Simulation summary

| compound | space group | case | method | remark | ionization potential [eV] | measured |
|---|---|---|---|---|---|---|
| SiC (carborundum) | C2/m | (100) facet, 10.0 Å thin film | r²SCAN | - | 4.34 | SiC (phase not stated): ionisation energy 6.46 eV (p-type; sum of electron affinity and band gap) |
| Si2CGe | I-42d | (110) facet, 8.8 Å thin film | LAK | - | 4.88 | - |
| Al2O3 (aluminium oxide) | - | (0001)-cut slab, roughly 11 Å in thickness, outermost Al sites occupied by In | GGA-PBE | - | 4.50 | - |
| ordered Ga0.5Al0.5N | P3m1 | (11-20) facet, 9.4 Å thin film | LDA | - | 6.12 | - |
| AsGaSe2Te | Cm | 2D slab, 1L | HSE | doubtful | 5.56 | - |
| ordered Hg0.5Zn0.5S | P3m1 | (11-20) facet, 3.9 Å thin film | HSE06@PBE | - | 6.81 | - |
| Ag2ZnSnO4 | C2/m | (010) facet, 8.0 Å thin film | GGA-PBE | doubtful: the k-points may have missed a band edge, or a crossing of bands | 5.28 | - |
| NbMoReS6 | - | neutral S monovacancy (V_S) (next to 2 Mo and 1 Nb) in a sheet, 27-atom simulation cell | GGA-PBE | - | 5.65 | - |
| Mg2SnBr6 | C2/m | 2D slab, N = 2 layers | revPBE+D3(BJ) | - | 6.25 | - |
| ordered WSe1.5S0.5 | Cm | 2D slab, N = 2 layers | vdW-DF | doubtful | 5.26 | - |
| YAlO3 (yttrium monoaluminate) | R-3c | (11-20) facet, 10.6 Å thin film | HSE06@PBE | - | 7.74 | - |
| matlockite (PbFCl) | P4/nmm | (100) surface, 10.2 Å film | GGA-PBEsol | - | 6.36 | - |
| ordered InTe0.25S0.75 | - | 2D slab | GGA-PBE | doubtful | 5.61 | - |
| ordered In0.5Ga0.5S | - | 2D slab | GGA-PBEsol | - | 6.39 | - |
| LiGe2N3 | Cmc21 | (110) facet, 14.3 Å thin film | GGA-PBEsol | - | 5.76 | - |
| In2AlN3 | - | (100)-cut slab, thickness ≈ 10 Å, indices referred to the ordered cell, Sc substituted for the outermost In | GGA-PBEsol | - | 3.51 | - |
| BN (boron nitride) | P-6m2 | 2D slab, N = 3 layers | PBE0@PBE | - | 6.97 | - |
| ordered Hf0.5Zr0.5O2 | Pc | (010) facet, 5.0 Å thin film | BLYP | - | 7.08 | - |
| Sr2CaF6 | P-3m1 | (11-20) facet, 5.9 Å thin film | HSE06@PBE | - | 8.09 | - |
| GePb3C3Sn | P3m1 | (11-20) surface, 9.9 Å film | GGA-PBEsol | - | 4.64 | - |
| ordered AgCl0.5Br0.5 | R-3m | (11-20) facet, 3.9 Å thin film | PBE+D3(BJ) | - | 6.09 | - |
| SrCaPBr | P4/mmm | (110) facet, 9.2 Å thin film | HSE | - | 3.68 | - |
| Sb2S2BrI | - | 2D slab | GGA-PBEsol | - | 5.65 | - |
| IrSbTe | Pca21 | (100) facet, 6.4 Å thin film | GGA-PBE | - | 4.81 | - |
| B1 magnesium selenide | - | (001) facet, 16.3 Å thin film | GGA-PBE | - | 5.26 | - |
| ordered PbSe0.6Te0.4 | C2/m | (100) facet, 6.4 Å thin film | GGA-PBEsol | - | 4.70 | - |
| SnSi2Ge3 | Imm2 | (010) facet, 6.0 Å slab, dangling bonds saturated with H | HSE06@PBE | - | 4.55 | - |
| Ga2O3 (gallia) | - | (0001)-cut slab, with a thickness of about 9 Å | SCAN | - | 7.23 | - |
| 2H-aluminium nitride | - | (10-10) facet, 5.4 Å thin film | HSE06@PBE | - | 6.56 | AlN (P63mc): ionisation energy 9.5 eV (air-exposed epitaxial film, unchanged after sputter and anneal, synchrotron ARUPS) |
| HfTiS4 | Pc | (010) surface, 18.6 Å film | GGA-PBEsol | - | 6.00 | - |
| zinc-blende Si0.5Ge0.5 | - | (110) facet, 3.9 Å slab, dangling bonds saturated with H | GGA-PBE | - | 5.00 | - |
| In5GaTe4Se2 | - | 2D slab | AM05 | - | 5.33 | - |